DFT results

rev-vdW-DF2 predicts that Al(CH₃)₃* → Al(CH₃)₂* + CH₃* on RuAl(100) with Al termination and a PF₃ precoverage of 1.9 per nm² (slab area 1.07 × 10⁻¹⁴ cm² per cell) has an Al–C distance in the transition state, breaking bond of 3.56 Å, a magnitude of the imaginary frequency at the transition state in the rigid-slab approximation of 162 cm^-1, a net QTAIM charge on the adsorbate in the transition state of -0.30 e and a ZPE correction to the forward barrier of -0.05 eV.
rev-vdW-DF2 predicts that AlH(CH₃)₂* → AlH(CH₃)* + CH₃* on Al-terminated Al₃Ti(110) with 17.1 preadsorbed Al atoms/nm² (slab area 1.4 × 10⁻¹⁴ cm² per cell) (remark: the barrier may be too high, as the path starts above the reactants' lowest state) has an Al–C distance in the transition state, breaking bond of 2.46 Å, a magnitude of the imaginary frequency at the transition state in the rigid-slab approximation of 95 cm^-1, a net QTAIM charge on the adsorbate in the transition state of -0.89 e and a ZPE correction to the forward barrier of -0.03 eV.
rev-vdW-DF2 gives the reaction Al(C2H5)2* → Al(C2H5)* + C2H5* on Al-terminated NiAl(100) an Al–C distance in the transition state, breaking bond of 2.99 Å, a magnitude of the imaginary frequency at the transition state in the rigid-slab approximation of 36 cm^-1 and a ZPE correction to the forward barrier of 0.00 eV.
rev-vdW-DF2 gives the reaction Al(CH3CH(CH2)CH3)3Br* + ZrBr3* → Al(CH3CH(CH2)CH3)2Br* + Zr(CH3CH(CH2)CH3)Br3* on Al-terminated D023-ZrAl3(110) an Al–C distance in the transition state, breaking bond of 2.30 Å, a carbon-zirconium distance in the activated complex (bond being formed) of 3.80 Å, a magnitude of the imaginary frequency at the transition state in the rigid-slab approximation of 281 cm^-1, a net QTAIM charge on the adsorbate in the transition state of -1.52 e and a ZPE correction to the forward barrier of 0.00 eV.